Calculated properties

| Crystal | Case | Method | Remark | Result |
|---|---|---|---|---|
| unsupported ultrathin film of alpha-phase Al2O3 (corundum, R-3c) consisting of 8 cation layers parallel to (0001) | ε_∥ = -2% (biaxial), both faces clean, (hkl) in the 4.8 × 4.8 × 13.0 Å setting | r2SCAN+rVV10 | not checked against measurements | interlayer spacing between cation layers 1 and 2 (numbered from the surface, averaged over both faces) 1.759 Å; interlayer spacing between cation layers 2 and 3 (numbered from the surface, averaged over both faces) 2.247 Å; interlayer spacing between cation layers 3 and 4 (numbered from the surface, averaged over both faces) 2.189 Å; interlayer spacing between cation layers 4 and 5 (numbered from the surface, averaged over both faces) 2.175 Å |
| gas-phase dissociative ionization e⁻ + Mg(NMe2)2 → Mg(NMe2)⁺ + NMe2 + 2 e⁻ | - | PBE0-D3(BJ)//ωB97X-D3(BJ) | not checked against measurements; a ground state's spin is unsure | E_th (thermochemical, 0 K) 9.41 eV |
| aqueous cleavage of the Si-N bond of Si(NH2)3-NHSiH3 (a cluster model of silicon nitride) by HO2⁻ (keeping its O-O bond) | with 3 extra explicit water molecules and 1 M etchant, via an associative route | ωB97M-V/SMD//B3LYP-D4 | this method missed its lab check | Gibbs free energy of association of the separated reactants into the reactant complex at 25 °C 11.8 kJ mol⁻¹; first transition-state free energy referenced to the reactants at infinite separation (silicon–oxygen bond formation, 25 °C) 40.4 kJ mol⁻¹; Gibbs free energy of the first intermediate (adduct) relative to the separated reactants at 25 °C 27.8 kJ mol⁻¹; Gibbs free energy of the second transition state (H transfer) relative to the separated reactants at 25 °C 62.7 kJ mol⁻¹; Gibbs free energy of the second intermediate (adduct) relative to the separated reactants at 25 °C 59.0 kJ mol⁻¹; ΔG of the product complex vs. separated reactants (25 °C) -5.7 kJ mol⁻¹ |
| amorphous indium gallium zinc oxide with an atomic ratio of In:Ga:Zn = 5:1:6 | O atom (bonded to 2 In and 2 Zn; 2.87 Å from the defect) at interstitial H (charge -1; as H on metal; nearest metals In at 1.8 Å, Zn at 2.2 Å, Zn at 2.5 Å, Zn at 3.2 Å and In at 3.3 Å) | DFT (r2SCAN) | such values missed their lab check; a learned potential made the glass; usually not the lowest form at this charge; the sign means little, as η is near 1 | ¹⁷O C_Q 3.12 MHz; quadrupolar asymmetry parameter η_Q 0.91 |